DFT results

crystal & system & functional & remark & minimum segregation energy over all sites, relative to a substitutional site in bulk Rh (negative if bound) [eV] \\
\hline
fcc Rh Σ3(111)[1$\bar{1}$0] symmetrical tilt grain boundary with Ru solute & 1 solute atom per 0.75 nm² & RPBE & the same calculation in r2SCAN missed its lab check & -0.02 \\